DFT results

Within DD-PBE0 on HSE06 geometries, the Fe–vacancy complex (FeGa–VGa) in wurtzite gallium nitride (P63mc) (spin-3 center in the -2 charge state, symmetry close to C1) is found to have a net unpaired spin on all iron atoms combined of 4.01 electrons, a net unpaired spin on all gallium atoms combined of 0.11 electrons and a net unpaired spin on all nitrogen atoms combined of 1.88 electrons.
a wurtzite Al0.67Sc0.33N(0001) thin-film capacitor with its top and bottom Al(111) electrodes shorted together (abrupt-interface single-domain slab with 6 cation planes, minority cations forming ordered zigzag chains, film lattice imposed in plane on fcc Al, polarization directed toward higher plane numbers) was studied in r²SCAN+rVV10 (remark: not checked against measurements; an electrode reconstructed), where its layer-projected DOS at the Fermi energy, cation layer 1 equals 0.029 per eV per cation, its layer-projected DOS at the Fermi energy, cation layer 2 equals 0.0038 per eV per cation, its layer-projected DOS at the Fermi energy, cation layer 3 equals 0.00079 per eV per cation, its layer-projected DOS at the Fermi energy, cation layer 4 equals 0.0014 per eV per cation, its layer-projected DOS at the Fermi energy, cation layer 5 equals 0.0084 per eV per cation and its layer-projected DOS at the Fermi energy, cation layer 6 equals 0.069 per eV per cation.
the transition state of the gas-phase ligand exchange Ru(Me-amd)2(CO)2 + SiH2Cl2 → Ru(Me-amd)Cl(CO)2 + SiH2ClN(C(CH3)(NCH3))(CH3) (singlet path; Me-amd: N,N'-dimethylacetamidinate) was studied in ωB97X-D3(BJ), where its d(Ru–N) of the breaking bond equals 2.10 Å, its Mayer bond order of the scissile ruthenium–nitrogen bond equals 0.58, its d(Si–Cl) of the breaking bond equals 2.32 Å, its Mayer bond order of the scissile silicon–chlorine bond equals 0.72, its length of the forming Ru–Cl bond equals 3.12 Å and its Mayer's bond order for the nascent ruthenium-chlorine bond equals 0.21.
the gas-phase ion-pair formation e⁻ + C4F10 → n-C3F7⁻ + CF3⁺ + e⁻ (parent molecule: decafluorobutane) was studied in PBE0-D3(BJ)//ωB97X-D3(BJ) (remark: not checked against measurements), where its thermodynamic threshold energy at 0 K equals 10.94 eV.
Within DD-PBE0 on HSE06 geometries, a C atom occupying a Si lattice site (CSi) in alpha-quartz silica (+1 charge state, S = 1/2, symmetry close to C1) is found to have a net unpaired spin on all carbon atoms combined of 0.00 electrons, a net unpaired spin on all oxygen atoms combined of 1.00 electrons and a net unpaired spin on all silicon atoms combined of 0.00 electrons.
Within r²SCAN+rVV10, AlN(10-10), with one OH on each top Al and one H on each top N, after replacing 2.2 OH per nm² by Cl (lateral cell area of 0.93 nm²) (remark: the starting surface has a lower form) is found to have a q_Cl from Bader charge analysis, averaged over added Cl with 1 Al in the first coordination shell of -0.83 e and a mean Cl-Al bond length for added chlorine bonded to 1 Al of 2.143 Å.
A Cd atom occupying a Si lattice site (CdSi) in zinc-blende SiGe (atomically ordered alloy, net magnetization 2 μB/cell (q = 0), 1 μB/cell (q = -1)) was studied in DD-r²SCAN (remark: the spin is unsure; such values missed their lab check), where its emission FWHM at 0 K for electron capture in charge state 0 equals 0.07 eV and its emission FWHM at 0 K for hole capture in charge state -1 equals 0.06 eV.
gaseous GaMe(OSiMe3)⁻ (singlet, anion of: methyl(trimethylsiloxo)gallium) was studied in ωB97X-D3(BJ), where its charge on the Ga atom from Hirshfeld population analysis (HPA) equals -0.05 e, its Hirshfeld charge on the CH₃ ligand equals -0.37 e and its Hirshfeld charge on the trimethylsiloxo ligand equals -0.57 e.
Within r²SCAN+rVV10, a surface Hf atom (bonded to 5 O and N, and to O of the adsorbate; 1.3 Å below the adsorbate-free surface's top heavy atom) beside intact adsorbed acetic acid on aminated m-HfO2(001) with 3.8 bridging NH2/nm² and 3.8 bridging OH/nm² (adsorbate coverage of 0.95 per nm²) (remark: the surface is metastable, as it has a lower form; at best metastable, as a reacted form is lower; a bond of the surface opens) is found to have a min. Hf-O bond distance of 2.01 Å, a d_max(Hf–O) of 2.22 Å, a d_Hf-N of 2.48 Å and a Hf–O bond length to the adsorbate of 2.13 Å.
The 36 Zn atoms in non-crystalline In-Zn oxide of metal composition In:Zn = 1:1 (defect-free quenched configuration #2) was studied in r2SCAN meta-GGA (remark: such values missed their lab check; a learned potential made the glass), where its all-site mean magnitude of C_Q (eQV_zz/h) for ⁶⁷Zn equals 19.9 MHz, its average absolute nuclear quadrupole coupling constant (C_Q) of ⁶⁷Zn for the 30 sites with 4-fold oxygen coordination equals 20.5 MHz and its average absolute nuclear quadrupole coupling constant (C_Q) of ⁶⁷Zn for the 6 sites with 5-fold oxygen coordination equals 17.2 MHz.
MgCu2-type SrAl2 (Fd-3m) (r2SCAN structure) was studied in HSE06 + Boltzmann transport with a constant mean free path (remark: the same calculation in r2SCAN missed its lab check), where its ordinary low-field Hall coefficient RH at 295 K (negative for electrons) equals 3.95 ×10⁻¹⁰ m³/C.
ZrNiP2 (P4/nmm) (structure optimized with r2SCAN) was studied in HSE06 hybrid DFT, where its ρ₀λ product along a (constant mean free path approximation) equals 14.1 ×10⁻¹⁶ Ω m², its (ρ₀λ)_c, constant mean free path equals 49.9 ×10⁻¹⁶ Ω m² and its resistivity × mean free path (constant MFP, based on direction-averaged conductivity) equals 18.6 ×10⁻¹⁶ Ω m².
Within RPBE//r²SCAN+rVV10, the reaction O(surface) + 2 HF(g) → 2 F(surface) + H2O(g) on F-bearing a-Al2O3 in a rearranged geometry after 1:2 exchange of O for F at 3.6 O sites/nm² (lateral cell area of 1.11 nm²) (remark: not checked against measurements; a rebuilt layer, which a real surface needn't reach; one patch of a glass that a learned potential made) is found to have an avg. reaction energy, zero to current coverage of -1.18 eV and an incremental reaction energy, averaged from 2.7 per nm² up to this coverage of -1.20 eV.
An O atom (bonded to 2 In and 2 Zn at 1.95 to 2.37 Å) in amorphous mixed oxide of indium, gallium and zinc in the atomic proportions 1:1:2 (defect-free quenched configuration #4) was studied in HSE06 on r²SCAN geometries (remark: such values missed their lab check; a learned potential made the glass; the sign means little, as η is near 1), where its ¹⁷O C_Q equals -2.00 MHz.
Within rev-vdW-DF2, the reaction Ru(dmbd)(CO)3* → Ru(CH3C(CH2)C(CH2)CH2)(CO)3* + H* on Ru(10-15) (dmbd: 2,3-dimethylbutadiene) (remark: this method puts whole depositions too far uphill) is found to have a ΔEr (each adsorbed species calculated separately) of -0.97 eV.
The reaction GeH4(g) + H* → GeH3* + H2(g) (exchange with a surface group; the molecule's Ge atom gives one of its own H atoms to the leaving group, and takes the surface's) at a surface Si atom on H-covered Si(001)-2×1, strained by +1.5% in its plane (2.44 nm² cell) was studied in transition-state theory on ωB97M-V//r²SCAN+rVV10 with a CCSD(T) cluster correction (remark: not checked against measurements; a lower path may exist), where its lg(r/s⁻¹) per free surface site, gas → TS, 1 Torr, 400 °C equals -10.3, its lg(r/s⁻¹) per free surface site, gas → TS, 1 Torr, 600 °C equals -6.7, its lg(r/s⁻¹) per free surface site, gas → TS, 1 Torr, 800 °C equals -4.4, its lg(r/s⁻¹) per free surface site, gas → TS, 1 Torr, 1000 °C equals -2.8, its log10(k/s⁻¹) from the adsorbed state at 400 °C equals -3.0 and its log10(k/s⁻¹) from the adsorbed state at 600 °C equals 0.9.
Within ωB97X-D3(BJ), gaseous BCl3(OH2) (name: aquatrichloroboron) is found to have a zero-point energy of 0.924 eV, a lowest harmonic vibrational frequency of 71 cm^-1 and a highest harmonic frequency ω_max of 3832 cm^-1.
A surface W atom (bonded to 10 W, and to Cl of the adsorbate; level with the adsorbate-free surface's top heavy atom; one of 4 alike) beside reacted TiCl4 (split into Cl2Ti (on W) and 2 × Cl (on W)) on bare W(110) (coverage 0.88 per nm²) was studied in r²SCAN on r²SCAN+rVV10 geometries (remark: other products may be lower), where its ground-state QTAIM charge of W equals 0.14 e, its Bader atomic charge q(W) in the core-hole final state, hole charge counted equals -0.43 e and its spread of the W 4f7/2 initial-state shifts across like atoms (highest minus lowest) equals 0.09 eV.
Within r2SCAN meta-GGA, Cl_O in the Ru(0001)/a-Al2O3/Ru(0001) stack (2.0 Å from the outermost electrode layer at interface 1, site with 2 Al + 1 Ru nearest neighbours, areal density 10.5×10¹³ cm⁻²) (remark: one site in one model; the defect moves or rebonds away from this site; not checked against measurements) is found to have a formation energy at the metal gate Fermi level, chemical potentials from Cl2 and O2 molecules of 1.36 eV.
Within scalar-relativistic PBE0, a pair of neutral Au and Pb atoms in vacuum (pair energy minus the sum of the isolated-atom energies, lowest state found) (remark: not checked against measurements; lacks spin-orbit coupling, which matters here) is found to have an interatomic potential at 1.2 Å of 168.1 eV, an interatomic potential at 1.3 Å of 109.9 eV, an interatomic potential at 1.4 Å of 71.15 eV, an interatomic potential at 1.5 Å of 45.90 eV, an interatomic potential at 1.6 Å of 28.78 eV and an interatomic potential at 1.8 Å of 10.16 eV.
the Si etch reaction in which OH⁻(aq) accompanied by N(CH3)4⁺(aq) cleaves the Si-Si bond of the model cluster Si(SiH3)(OH)2-SiH3 (with 3 extra water molecules treated explicitly, 1 mol L⁻¹ preassembled etchant, via an associative pathway) was studied in PBE0-D3(BJ)/SMD//B3LYP-D4 (remark: this method missed its lab check), where its reactant-complex free energy at 25 °C, referenced to the free reactants equals -28.1 kJ mol⁻¹, its activation free energy from the separated reactants to the first transition state (Si–O bond formation) at 25 °C equals 31.8 kJ mol⁻¹, its relative free energy ΔG of the adduct IM1 at 25 °C (separated reactants taken as zero) equals 12.9 kJ mol⁻¹, its ΔG of the second intermediate vs. separated reactants (bond broken, new group bound to the center, 25 °C) equals -19.7 kJ mol⁻¹, its free energy of the H-transfer transition state TS3 relative to the isolated reactants at 25 °C equals -20.0 kJ mol⁻¹ and its G_rel of the product complex (25 °C, reference: infinitely separated reactants) equals -109.4 kJ mol⁻¹.
H⁻ production by DEA to gas-phase SiH2(OH2) with SiH(OH2) as the neutral fragment was studied in PBE0-D3(BJ)//ωB97X-D3(BJ) (remark: not checked against measurements), where its thermodynamic threshold energy at 0 K equals 2.55 eV.
the reaction Cu(CF3C(O)CC(CF3)O)(vtms)* → Cu(vtms)* + CF3C(O)CC(CF3)O* on Cu(111) (vtms: vinyltrimethylsilane, SiC5H12) was studied in harmonic transition-state theory on optB88-vdW//rev-vdW-DF2 (remark: the same calculation in rev-vdW-DF2 missed its lab check on barriers; no saddle was found on the path), where its log10 of the rate constant of the forward reaction in s⁻¹ at 200 °C equals 10.7, its log10 of the rate constant of the forward reaction in s⁻¹ at 300 °C equals 11.3 and its log10 of the rate constant of the forward reaction in s⁻¹ at 400 °C equals 11.7.
Within rev-vdW-DF2, cyclic CH2CH2CH2CH2CH adsorbed on the Rh(111) surface (remark: some starts fell apart, so it may be short-lived) is found to have a shortest C-Rh distance (adsorbate C, surface Rh) of 2.11 Å, a shortest H-Rh distance (adsorbate H, surface Rh) of 1.95 Å, a maximum C–C bond distance in the adsorbate of 1.54 Å and a C-H bond length of the adsorbed species of 1.15 Å.